With CHGNet 0.3.0 (machine-learned potential), we obtain for orthorhombic LiTlCl$_{2}$ (Cmcm) (-3% biaxial strain in the (010) plane) a strain energy of 2.589 meV per atom and an average in-plane stress (tensile positive) of -0.508 GPa.
Calculations on monoclinic Al$_{2}$GaB$_{2}$P$_{5}$ (Cm) (+1.5% uniaxial strain along [010]) with GGA-PBEsol yield a strain energy of 1.957 meV per atom and an applied uniaxial stress (σ > 0 for tension) of 2.519 GPa.
Calculations on trigonal WMo$_{3}$S$_{6}$Te$_{2}$ (P3m1) (+2.4% biaxial strain in the (0001) plane) with rVV10 yield a strain energy of 15.46 meV per atom and an average in-plane stress (tensile positive) of 4.861 GPa.
Calculations on ilmenite-type MgGeO$_{3}$ (-3% uniaxial strain along [0001], other dimensions held) with mBEEF (remark: doubtful: the differences between the cells may be largely numerical noise or rounding) yield a strain energy of 9.221 meV per atom and an applied uniaxial stress (σ > 0 for tension) of -10.08 GPa.
With r²SCAN, we obtain for trigonal Si$_{3}$Ge$_{2}$Sn (P3m1) (-2.4% uniaxial strain along [0001], other dimensions held) a strain energy of 7.460 meV per atom and an applied uniaxial stress (σ > 0 for tension) of -4.260 GPa.
Calculations on greenockite (CdS) (+1.5% biaxial strain in the (11-20) plane) with LDA yield a strain energy of 2.866 meV per atom and an average in-plane stress (tensile positive) of 1.292 GPa.
Calculations on R-Nb$_{2}$O$_{5}$ (-3% uniaxial strain along [001]) with BLYP yield a strain energy of 8.459 meV per atom and an applied uniaxial stress (σ > 0 for tension) of -6.917 GPa.
With PET-OMat-S+D3(BJ) (machine-learned potential), we obtain for orthorhombic NaBO$_{2}$ (Cmc2$_{1}$) (-3% uniaxial strain along [010]) (remark: doubtful: it relaxed to a cell whose proportions differ from the given one's by over 8%) a strain energy of 1.992 meV per atom and an applied uniaxial stress (σ > 0 for tension) of -1.433 GPa.